First-principles data

orthorhombic ZrPdPt (Cmcm) by r²SCAN -> stiffness matrix element C11 262 GPa, stiffness matrix element C12 168 GPa, stiffness matrix element C13 137 GPa, stiffness matrix element C22 214 GPa, stiffness matrix element C23 140 GPa, stiffness matrix element C33 300 GPa
monoclinic Mn3FeAsP3 (Pm) by r²SCAN -> stiffness matrix element C46 1.6 GPa